Calculated properties

Task: estimate the r²SCAN result for ScAgTe2 [P-3m1, No. 164].
Answer: computed smallest direct gap 1.106 eV

Q: What does Hartree-Fock give for Li3Lu2ScSe6 [P-31m]?
A: The computed smallest direct gap is 9.460 eV.